Simulation summary

Calculations on CH₃ adsorbed on the Ir(111) surface with 7.8 preadsorbed CH₃ per nm² (lateral cell area: 1.03 nm²) with rev-vdW-DF2 yield a shortest bond from adsorbate C to surface Ir of 2.11 Å and a longest C-H bond length within the adsorbate of 1.10 Å.